Simulation summary

formula	space group	system	theory	remark	surface energy [J/m²]
Cd<sub>3</sub>Se<sub>2</sub>S	Cmc2<sub>1</sub>	(010) face, t<sub>film</sub> = 11.0 Å	revTPSS	doubtful: it includes the strain energy of another functional's geometry	0.27